Computed values

Crystal	Symmetry	Functional	Result
3C-GaN (30 µm thick, doping 2e15 cm⁻³)	-	PBE electron-phonon scattering with PBE bands corrected to HSE06, in an energy-diffusion equation	electron drift velocity v$_n$ at electrical breakdown 1.19 10⁷ cm/s
palmierite-type strontium orthovanadate	-	DFT-r2SCAN	ρ 4.48 g cm⁻³; ΔE vs. competing phases -89 meV/atom; atomization energy per atom 5.99 eV atom⁻¹
Σ = 5 (310) CSL boundary in Ag with Pt and Y segregants	-	VASP (PBEsol)	W$_{sep}$ 2.33 J/m2; average segregation energy -1.04 eV per solute; grain boundary expansion 1.80 Å
BaMg$_2$P$_2$	P-3m1, #164	r2SCAN+rVV10	ΔE$_f$ -1.13 eV atom⁻¹